First-principles data

| Crystal | Case | Functional | Remark | Result |
|---|---|---|---|---|
| gas-phase reaction GaCl2(NSi2H6) → GaCl2 + NSi2H6 | NSi2H6: disilylamido | CCSD(T)//PBE0-D3(BJ) | not checked against measurements | bond dissociation enthalpy at 298 K 398.3 kJ/mol |
| gas-phase reaction TaHCl4 → TaHCl3 + Cl | - | ωB97M(2)//PBE0-D3(BJ) | - | bond dissociation enthalpy at 298 K 386.5 kJ/mol |
| the gas-phase reaction Si(nPr)(OMe)3 → Si(OMe)3 + nPr | - | PBE0-D3(BJ) | - | bond dissociation enthalpy at 298 K 374.0 kJ/mol; reaction entropy at 298 K and 1 bar 197 J/(mol K) |
| gas-phase reaction As(OH) → As + OH | - | CCSD(T)//PBE0-D3(BJ) | not checked against measurements | bond dissociation enthalpy at 298 K 301.8 kJ/mol |
| the gas-phase reaction BH3(SMe2) → BH3 + Me2S | - | PBE0-D3(BJ) | this method missed its lab check | bond dissociation enthalpy at 298 K 126.2 kJ/mol; reaction entropy at 298 K and 1 bar 143 J/(mol K) |
| the gas-phase reaction GeMe3(O2CH) → GeMe3 + O2CH | - | ωB97M(2)//PBE0-D3(BJ) | not checked against measurements | bond dissociation enthalpy at 298 K 449.0 kJ/mol |
| the gas-phase reaction GaF2Cl → GaF2 + Cl | - | CCSD(T)//PBE0-D3(BJ) | not checked against measurements | bond dissociation enthalpy at 298 K 403.7 kJ/mol |
| gas-phase reaction MnCl2 → MnCl + Cl | - | PBE0-D3(BJ) | - | bond dissociation enthalpy at 298 K 436.4 kJ/mol; reaction entropy at 298 K and 1 bar 127 J/(mol K) |
| gas-phase reaction Zn(hmds)2 → Zn(hmds) + hmds | hmds: bis(trimethylsilyl)amido | PBE0-D3(BJ) | not checked against measurements | bond dissociation enthalpy at 298 K 391.5 kJ/mol; reaction entropy at 298 K and 1 bar 219 J/(mol K) |
| the gas-phase reaction Ru(nacnac)3 → Ru(nacnac)2 + nacnac | nacnac: N,N'-dimethyl-2,4-pentanediiminato | r2SCAN-D4//PBE0-D3(BJ) | not checked against measurements; a ground state's spin is unsure | bond dissociation enthalpy at 298 K 304.4 kJ/mol |
| the gas-phase reaction SeMe(NHMe) → SeMe + NHMe | - | r2SCAN-D4//PBE0-D3(BJ) | not checked against measurements | bond dissociation enthalpy at 298 K 201.2 kJ/mol |
| gas-phase reaction ZrF3Cl → ZrF3 + Cl | - | ωB97M(2)//PBE0-D3(BJ) | not checked against measurements | bond dissociation enthalpy at 298 K 492.2 kJ/mol |
| gas-phase reaction Al(NHMe)3 → Al(NHMe)2 + NHMe | - | r2SCAN-D4//PBE0-D3(BJ) | not checked against measurements | bond dissociation enthalpy at 298 K 380.2 kJ/mol |
| gas-phase reaction ZrBr2 → ZrBr + Br | - | PBE0-D3(BJ) | not checked against measurements; a ground state's spin is unsure; spin-orbit coupling is treated only roughly | bond dissociation enthalpy at 298 K 446.2 kJ/mol; reaction entropy at 298 K and 1 bar 109 J/(mol K) |
| gas-phase reaction Ti(CH2Ph)Cl3 → TiCl3 + CH2Ph | - | ωB97M(2)//PBE0-D3(BJ) | - | bond dissociation enthalpy at 298 K 187.6 kJ/mol |
| gas-phase reaction Ga(NMe2)3 → Ga(NMe2)2 + NMe2 | - | PBE0-D3(BJ) | not checked against measurements | bond dissociation enthalpy at 298 K 293.3 kJ/mol; reaction entropy at 298 K and 1 bar 204 J/(mol K) |
| gas-phase reaction Si(NiPr2)(OMe)3 → Si(OMe)3 + NiPr2 | - | PBE0-D3(BJ) | not checked against measurements | bond dissociation enthalpy at 298 K 400.7 kJ/mol; reaction entropy at 298 K and 1 bar 211 J/(mol K) |
| the gas-phase reaction Mo(NEt2)5 → Mo(NEt2)4 + NEt2 | - | ωB97M-V//PBE0-D3(BJ) | not checked against measurements | bond dissociation enthalpy at 298 K 75.8 kJ/mol; Gibbs energy of reaction at 298 K and 1 bar 4 kJ/mol; Gibbs energy of reaction at 500 K and 1 bar -39 kJ/mol; Gibbs energy of reaction at 700 K and 1 bar -78 kJ/mol |
| gas-phase reaction Nb(nPr)F4 → NbF4 + nPr | - | ωB97M(2)//PBE0-D3(BJ) | not checked against measurements | bond dissociation enthalpy at 298 K 224.9 kJ/mol |
| the gas-phase reaction GeMe3(OH) → GeMe2(OH) + Me | - | CCSD(T)//PBE0-D3(BJ) | - | bond dissociation enthalpy at 298 K 338.4 kJ/mol |
| gas-phase reaction CoCp(CO)(thf) → CoCp(CO) + THF | thf: tetrahydrofuran | ωB97M-V//PBE0-D3(BJ) | this method missed its lab check; a ground state's spin is unsure | bond dissociation enthalpy at 298 K 45.7 kJ/mol; Gibbs energy of reaction at 298 K and 1 bar 0.0 kJ/mol; Gibbs energy of reaction at 500 K and 1 bar -34 kJ/mol; Gibbs energy of reaction at 700 K and 1 bar -67 kJ/mol |
| the gas-phase reaction CoI3 → CoI2 + I | - | ωB97M-V//PBE0-D3(BJ) | spin-contaminated; a ground state's spin is unsure; spin-orbit coupling is treated only roughly; the program warned about an electronic state | bond dissociation enthalpy at 298 K 69.0 kJ/mol; Gibbs energy of reaction at 298 K and 1 bar 38 kJ/mol; Gibbs energy of reaction at 500 K and 1 bar 16 kJ/mol; Gibbs energy of reaction at 700 K and 1 bar -6 kJ/mol |
| gas-phase reaction GeF4(NHMe2) → GeF4 + HNMe2 | - | r2SCAN-D4//PBE0-D3(BJ) | not checked against measurements | bond dissociation enthalpy at 298 K 98.8 kJ/mol |
| gas-phase reaction BMe2Et → BMe2 + Et | - | CCSD(T)//PBE0-D3(BJ) | not checked against measurements | bond dissociation enthalpy at 298 K 416.3 kJ/mol |